DFT results

- Cr₂WMoN₄ [Pmm2]: r2SCAN meta-GGA N(E) within ~0.2 eV of EF 0.428 states/eV per atom, spin polarization around the Fermi energy 67.84 %, highest spin magnetic moment among all atomic sites 2.247 μB
- GaAlN₂ [Pmc2₁], uniaxial strain ∥ [010]: -2%: DFT (PBEsol) (remark: without LO-TO splitting) highest Γ-point phonon frequency 722 cm-1
- Sb2Te2S, sheet: HSEsol calculated direct gap Eg,dir 1.298 eV
- NbWO₄ [Cmmm], uniaxial strain ∥ [001]: +2.25%: DFT (PBE) N(E) within ~0.2 eV of EF 0.520 states/eV per atom, strain energy 5.158 meV per atom, applied uniaxial stress (σ > 0 for tension) 6.395 GPa
- SrPbF4 [R-3m]: DFT (PBE) calculated direct gap Eg,dir 4.950 eV
- Hf₃TiO₈ [Immm], +1.5% biaxial strain parallel to (001): DFT (PBEsol) longest Ti–neighbour distance in the first coordination sphere 2.053 angstrom, out-of-plane strain normal to (001) -0.520 %
- Sr₄RhTaO₈ [C2/m], applied [100]–[010] shear of +2.25%: SevenNet-0 (machine-learned potential) strain energy 1.087 meV per atom, shear stress τ 1.056 GPa
- Hf₃ZrO₈ [Amm2]: DFT (PBE) enthalpy of formation -3.40 eV/atom
- TiCo2Ag [P4/mmm]: DFT (PBEsol) N(E) within ~0.2 eV of EF 0.694 states/eV per atom, Fermi velocity averaged over the Fermi surface 2.242 10⁵ m/s, spin polarization around the Fermi energy -82.15 %, highest spin magnetic moment among all atomic sites 0.599 μB
- Si5GeN8 [Cc], -2.4% uniaxial strain along [100]: GFN1-xTB (tight binding) volume per atom 11.5 Å^3/atom
- HfTi2NbN4 [Pmm2], at 6 GPa: MACE-MPA-0 (machine-learned potential) volume per atom 10.3 Å^3/atom
- 4H-zinc sulfide: DFT (PBE) calculated direct gap Eg,dir 2.045 eV; vs measured: band gap = 3.85 eV (4H)
- CuAu-ordered InGaP₂ [P4̄m2]: DFT-LDA volume per atom 22.0 Å^3/atom
- PbZrN₂ [P4/nmm]: vdW-DF calculated band gap Eg 0.86 eV
- HfBiCl, two-dimensional (2D) nanosheet: PET-OMat-S (machine-learned potential) softest optical mode frequency at q = 0 (negative if unstable) 36.93 cm-1
- PdNiGeSi [Pm]: MACE-MPA-0 (machine-learned potential) Voigt–Reuss–Hill shear modulus 55.91 GPa, modulus of elasticity (Hill average) 146.9 GPa